[r2SCAN+rVV10] carbon-doped oxide (SiCOH) with two CH3 for every three Si (amorphous Si27C18O45H54 model), reaction Si-O + NH3 → Si-NH2 + H-O of one molecule with one Si-O bond, representative scissile bond of 1.61 Å, attacked Si center 4-fold coordinated by O, departing O 2-fold by Si with a bond angle of 145° (remark: barely checked against measurements; the glass is a bond-switching model; probably about 0.2 eV too low, to judge by coupled cluster on molecules): reaction barrier measured from the free molecule and the empty glass = 1.59 eV, Ea (from the molecule's lowest state next to the bond) = 2.00 eV
[r2SCAN-D4/SMD//B3LYP-D4 with no outer waters] aqueous conversion of [Ti(C2O4)(OH)(H2O)3]⁺ (distorted octahedral, singlet, ligand bound by 2 carboxyl O) to [Ti(C2O4)(OH)(H2O)4]⁺ (pentagonal bipyramidal, singlet, ligand bound by 2 carboxyl O), balanced by liquid water; ligand, in any protonation state: oxalate (remark: not checked against measurements): standard-state Gibbs free energy change (25 °C) = 10.0 kJ mol⁻¹
[rev-vdW-DF2//r2SCAN+rVV10] F2 on Ge(100)-(2×1) with each dimer atom capped by a single Cl, coverage 0.78 per nm², reacted: split into 2 × F (on Ge), 1 F-F bond opened (remark: not checked against measurements; other products may be lower): reactive adsorption energy relative to the gas-phase molecule (negative = exothermic) = -6.08 eV
[GGA-PBEsol] perovskite SrHfO3 with 2 Nb for Hf and 1 Sr vacancy in 8 formula units, lowest arrangement found, stress-free, space group P1, pseudocubic axes a ≤ b ≤ c, single domain at 0 K and fixed strain (remark: the same calculation in r2SCAN+rVV10 missed its lab check; the cell is polar, so this may be a frozen ferroelectric's response): average static permittivity ⟨εs⟩ = 45.5, static dielectric constant along a = 45.9, static relative permittivity along the b axis = 47.1, static permittivity εc = 43.5
[LAK on r2SCAN geometries] a-InGaZnO (In:Ga:Zn = 3:1:2), O atom (bonded to 2 In, 1 Ga and 1 Zn; 2.82 Å from the defect) at an O vacancy holding one H (charge +1; as H on metal; the missing O was bonded to 1 In, 1 Ga and 2 Zn; nearest metals Zn at 2.0 Å, Zn at 2.0 Å, In at 2.5 Å, Ga at 2.9 Å and Ga at 3.2 Å) (remark: such values missed their lab check; a learned potential made the glass; the sign means little, as η is near 1): ¹⁷O quadrupolar coupling constant C_Q = 3.23 MHz
[r²SCAN] interstitial F at the Σ5 (310)[001] symmetric tilt grain boundary in θ-CuAl2, lowest-energy site, one solute atom per 0.91 nm²: closest F-Al separation at the solute atom = 1.76 Å, V_Voronoi of the F solute = 13.9 Å^3
[r2SCAN ΔSCF on r2SCAN+rVV10 geometries] Ru(0001) with 1 ML of H in fcc sites, Cl atom (bonded to 3 Ru of the surface) of adsorbed atomic Cl, 0.99 nm⁻² coverage (remark: not checked against measurements): Cl 2p3/2 XPS chemical shift referenced to Cl bonded to H in the free HCl molecule after addition of the adsorbate-free surface's work function = -4.00 eV, ΔBE_initial(Cl 2p3/2) vs. Cl bonded to H in HCl(g), with Φ of the adsorbate-free surface added = 0.63 eV, screening term in ΔEB(Cl 2p3/2) relative to H-bound Cl in HCl(g), with the adsorbate-free work function φ added to the Fermi-referenced EB = -4.63 eV
[PBE0-D3(BJ)] the gas-phase reaction SbCl2Br → SbCl2 + Br: reactant Sb-Br distance to the leaving group = 2.489 Å, Σ(Wiberg-Mayer bond orders) to the leaving ligand = 0.92, inverse compliance constant of the breaking bond = 183 N/m, QTAIM charge of the leaving ligand in the reactant = -0.46 e, electronic bond dissociation energy without fragment relaxation = 292 kJ mol⁻¹
[ωB97M-V without VV10//ωB97X-D3(BJ)] gaseous Hf(NMe2)4, name: tetrakis(dimethylamido)hafnium (TDMAH) (remark: not checked against measurements): static isotropic electronic polarizability α_iso = 27.3 Å^3
[r2SCAN-D4//PBE0-D3(BJ)] gas-phase reaction Ba(NMe2)2 → Ba(NMe2) + NMe2 (remark: not checked against measurements): bond strength as the dissociation enthalpy at T = 298 K = 242.8 kJ mol⁻¹
[PBEsol + transition-state theory with r2SCAN vibrations] Pd2Si (space group P-62m), 0.2 at.% excess Pd (remark: the same calculation in r2SCAN missed its lab check on diffusion in compounds; the vibrations may not be converged with the k-points; a lower path may exist; may not be converged with the cell's size; the crystal distorts easily, so it may depend on the cell; may be far off, as the crystal is nearly unstable): lg(D⊥c/(cm²/s)) of Si, net-transport non-tracer diffusivity, T = 100 °C = -37.8, lg(D⊥c/(cm²/s)) of Si, net-transport non-tracer diffusivity, T = 300 °C = -26.4, lg(D⊥c/(cm²/s)) of Si, net-transport non-tracer diffusivity, T = 400 °C = -23.3
[r²SCAN] AlN (wurtzite), Ga content 16.7% of cation sites, zero external stress, random alloy modelled by one Al40Ga8N48 SQS (remark: the same calculation in r2SCAN+rVV10 missed its lab check): ε∞ perpendicular to c = 4.35, high-frequency relative permittivity ε∞ along c = 4.53
[HSE06+rVV10 on r2SCAN+rVV10 geometries] one molybdenum atom on an unsupported 1T-HfSe2 monolayer with two selenium vacancies, one on each side, at the closest possible distance, as adsorbed, periodic sheet model with 46 atoms: highest occupied molecular orbital (HOMO) energy with respect to the vacuum on the atom's side of the sheet = -4.99 eV, absolute LUMO level on the vacuum scale, atom side = -4.50 eV
[r2SCAN+rVV10] free-standing (001) slab of polar orthorhombic (Pca21) ZrO2 with 2 cation layers, bulk P ∥ c, 1×2 cell, 1 × (O²⁻ addition at the +P face, O²⁻ removal at the −P face) per 53 Å² cell, ±P as cut (remark: not checked against measurements; the film left that phase as it relaxed, and what it became depends on the search): interlayer relaxation between cation layers 1 and 2 relative to the bulk (numbered from the positive polar surface) = 0.1 %
[one-shot HSE06 on r2SCAN+rVV10 orbitals and geometries] c-HfO2 (110) slab in vacuum (Fm-3m, 7 cation layers), bare slab, symmetry preserved (remark: not checked against measurements; keeps its phase only while its symmetry is held): surface energy per unit area (mean of both faces) = 1.5 J m-2, total energy relative to the bulk m-phase (P21/c) = 731.8 meV per cation
[GGA-PBEsol] single Rh atom adsorbed on W(110), no reaction with the surface (remark: the same calculation in r2SCAN+rVV10 missed its lab check): energy required to remove the adatom from the surface to vacuum as a free atom = 7.09 eV
[HSE06] Si, substitutional B dopant paired with a substitutional S dopant (BSi–SSi), charge 0, spin 1/2, about C3v symmetry, nucleus: S with 3 Si at 2.32 to 2.33 Å, part of the defect, 3.06 Å from the atom with the most spin (remark: probably depends on the cell's size; the isotropic part lacks core polarization): ³³S Fermi contact hyperfine coupling = 144 MHz, ³³S axial hyperfine coupling constant b (where A∥ = a + 2b) = -0.73 MHz
[LDA] Hf0.5Zr0.5O2 (polar orthorhombic, Pca2_1) co-doped with La on 3.12% and Y on 3.12% of cation sites, with charge-compensating vacancies on 1.56% of the O sublattice, mechanically free, single Hf15Zr15LaYO63 SQS, monodomain, long axis as 1, polarization as 3, sign of P taken from the fluorite reference (remark: not checked against measurements): elastic constant C11 = 393 GPa, elastic constant C22 = 375 GPa, elastic constant C33 = 368 GPa, elastic constant C23 = 126 GPa, elastic constant C13 = 128 GPa, elastic constant C12 = 160 GPa
[HSE06-D3(BJ)//r2SCAN+rVV10 with a ωB97M-V cluster correction] Si0.5Ge0.5(100)-(2×1), with one F on each dimer atom, etch step H(g) → H (on its neighbour Si), with the surface's Ge-Si parted (the first reaction of H• near the Ge-Si back bond of (*Si)2(*SiF)GeF), at a site where one Si atom starts bonded to Si at 2.35, Ge at 2.39, Ge at 2.40, Ge at 2.40 Å, 1.22 nm² cell (remark: not checked against measurements; one random arrangement of the alloy): reaction energy relative to the separated reactants = -1.17 eV
[r2SCAN-D4//ωB97X-D3(BJ)] gaseous Ge(OH)2, name: dihydroxogermanium (remark: not checked against measurements): first vertical ionization energy = 10.06 eV, adiabatic ionization energy = 9.52 eV, electron affinity E(optimized neutral) − E(optimized anion) = 0.18 eV, anion VDE = 0.64 eV
[ωB97X-D3(BJ)] transition state of the gas-phase reaction Ru(EtCp)(dmpd) + C6H5OH → Ru(OC6H5)(dmpd) + EtCpH, singlet path; second reactant: a molecular model of a phenolic hydroxyl; surface modeled: an oxidised carbon mask, or a resist; EtCpH: 1-ethylcyclopentadiene, dmpd: 2,4-dimethylpentadienyl: r_Ru–C (breaking bond) = 2.30 Å, Ru–C Mayer BO (bond being broken) = 1.01, r_H–O (breaking bond) = 1.30 Å, H–O Mayer BO (bond being broken) = 0.33, length of the forming Ru–O bond = 2.16 Å, Mayer's bond order for the nascent ruthenium-oxygen bond = 0.33
[HSE06] GaInZnO4 (space group R3m), interstitial Cr atom (Cr_i) (remark: a lower state may be missing; less sure for a partly filled d or f shell; the host's gap may be too narrow; this method missed its lab check): trap level Et − Ev (+2/+3) = 2.58 eV, trap depth Ec − Et (+2/+3) = 0.45 eV
[ωB97M-V//r2SCAN+rVV10] amorphous SiO2 with 4.1 OH per nm², reaction O-H* + Hf(MeCp)2Me(OMe) → O-Hf(MeCp)2Me* + MeOH (Hf(MeCp)2Me(OMe) = methoxo(methyl)bis(methylcyclopentadienyl)hafnium) at a full inhibitor layer of trimethoxy(propyl)silane (bound by Si(nPr)(OMe)3 + H* → SiC5H13O2* + CH4O; 2.8 per nm²), less one molecule per cell,, 1.45 nm² cell (remark: not checked against measurements; one patch of a glass that a learned potential made; the slab has a lower form): transition-state energy relative to the separated reactants = -0.23 eV, barrier height measured from the adsorbed state = 0.80 eV, change in transition-state energy on inhibition, inhibited minus uninhibited, most favourable site on each surface = 0.69 eV, ΔE, separated reactants → separated products = -0.33 eV
[ωB97M-V/SMD//B3LYP-D4 with no outer waters] aqueous [Bi(NH2OH)(H2O)7]³⁺, dodecahedral, singlet, ligand bound by 1 O on N, protonated at amine N; ligand, in any protonation state: hydroxylamine: Wiberg bond order from Bi to the ligand's O on N = 0.43, minimum Bi–water Wiberg bond order = 0.17, Bi–H₂O Wiberg bond order (highest value) = 0.24
[harmonic transition-state theory on r2SCAN+rVV10//rev-vdW-DF2] Ta(CH3O)* + H* → Ta* + CH3OH* on the aluminum-terminated (110) surface of Al3Ta (remark: the same calculation in rev-vdW-DF2 missed its lab check on barriers; only an estimate, as no saddle converged): log10 of the forward rate constant in s⁻¹ at 200 °C, per site at unit coverages = -11.2, log10 of the forward rate constant in s⁻¹ at 300 °C, per site at unit coverages = -7.1, log10 of the forward rate constant in s⁻¹ at 400 °C, per site at unit coverages = -4.2, base-10 logarithm of the per-site reverse rate constant in s⁻¹ at 300 °C and unit coverages = 8.3
[CCSD(T)//PBE0-D3(BJ)] gas-phase reaction InCl2 → InCl + Cl (remark: not checked against measurements): bond strength as the dissociation enthalpy at T = 298 K = 165.3 kJ mol⁻¹
[scalar-relativistic PBE0] isolated neutral K–Bi atom pair, head-on approach along the lowest potential curve found, at the stated c.m. energy (remark: not checked against measurements; lacks spin-orbit coupling, which matters here): r_min at 1 eV = 2.422 Å, r_min at 3 eV = 2.180 Å, r_min at 10 eV = 1.822 Å, r_min at 30 eV = 1.513 Å, r_min at 100 eV = 1.183 Å
[r²SCAN] Zr segregated at the Σ9 (221)[1-10] symmetric tilt grain boundary in bcc Mo, area per solute atom of 0.89 nm² (remark: only its sign was checked against measurements): Rice-Wang strengthening energy per solute atom (positive = strengthening, negative = embrittling), solute in its most stable site on either fracture surface = 0.23 eV, Δ(2γ_int), solute at its most stable site on either fracture surface = 0.04 J m-2
[rev-vdW-DF2] the reaction NH2N* → NHN* + H* on N-terminated ε-TaN(10-11) (remark: this method missed its lab check): activation energy from the adsorbed reactant = 0.91 eV
[r²SCAN] one H substituting for O in amorphous In-Ga-Zn oxide (In:Ga:Zn = 3:1:1), In–H–In bridge in charge state +1, bonds of 1.91 and 2.04 Å, min. H···O separation 2.72 Å (remark: a learned potential made the glass; this method's wavenumbers just missed their lab check): highest-frequency H vibrational mode (harmonic) = 1304 cm⁻¹, H Bader charge = -0.48 e
[r2SCAN with spin–orbit coupling + Boltzmann transport with a constant relaxation time] Ni3Ca2Ge2 (space group Pmma), r2SCAN-optimized geometry with lattice parameters b < c < a (remark: the same calculation in r2SCAN missed its lab check on Hall coefficients for a constant mean free path; so anisotropic that a polycrystal's value can lie far from the mean): ordinary low-field Hall coefficient RH for B ∥ a at 295 K (negative for electrons) = -0.936 ×10⁻¹⁰ m³/C, ordinary RH at 295 K (H ∥ b, low-field limit, negative if electron-like) = 3.12 ×10⁻¹⁰ m³/C, 295 K low-field ordinary Hall coefficient (B along c, electrons negative, holes positive) = 4.04 ×10⁻¹⁰ m³/C, direction-averaged ordinary low-field Hall coefficient RH at 295 K (negative for electrons) = 2.08 ×10⁻¹⁰ m³/C
[r2SCAN with semicore states] a-InGaZnO (In:Ga:Zn = 2:1:1), 36 In atoms, defect-free quenched configuration #6 (remark: such values missed their lab check, which had only other elements; a learned potential made the glass): average magnitude of the ¹¹⁵In quadrupole coupling constant C_Q over all In atoms = 223 MHz, ⟨abs(C_Q)⟩ of ¹¹⁵In over the 14 sites with 5 In–O bonds each = 234 MHz, ⟨abs(C_Q)⟩ of ¹¹⁵In over the 21 sites with 6 In–O bonds each = 221 MHz